Computed values

LAK on r2SCAN geometries run on a-InGaZnO4 (cooling rate 270 K/ps), O atom (bonded to 2 Ga and 1 Zn; 3.70 Å from the defect) at an O vacancy holding one H (charge -1; as H on metal; the missing O was bonded to 2 In and 1 Zn; nearest metals In at 1.9 Å, In at 2.0 Å, In at 2.6 Å, Ga at 3.2 Å and Ga at 3.3 Å) (remark: such values missed their lab check; a learned potential made the glass; metals trap two of the electrons, and in HSE06 such forms are almost never as stable as charge +1; includes a lasting rearrangement of the glass) finished: ¹⁷O C_Q = 5.25 MHz